G₀W₀@HSE06 predicts that In2V2O7 (space group Cm) (start: HSE06) has an Eg (G0W0/HSE06) of 2.52 eV, a smallest same-spin direct gap from G0W0 on top of HSE06 of 2.71 eV, an exchange splitting of the conduction band minimum from G0W0 on top of HSE06 of 0.34 eV and a VBM exchange splitting ΔEex (G₀W₀/HSE06) of 2.70 eV.
G₀W₀@HSE06 predicts that Ti2VO4 (space group C2/c) (start: HSE06) has an Eg (G0W0/HSE06) of 2.18 eV, a smallest same-spin direct gap from G0W0 on top of HSE06 of 2.25 eV, an exchange splitting of the conduction band minimum from G0W0 on top of HSE06 of 0.00 eV and a VBM exchange splitting ΔEex (G₀W₀/HSE06) of 0.00 eV.
G₀W₀@HSE06 predicts that Bi2NiO6 (space group P4_2/mnm) (start: HSE06) has an Eg (G0W0/HSE06) of 0.67 eV, a smallest same-spin direct gap from G0W0 on top of HSE06 of 0.7 eV, an exchange splitting of the conduction band minimum from G0W0 on top of HSE06 of 0.00 eV and a VBM exchange splitting ΔEex (G₀W₀/HSE06) of 0.00 eV.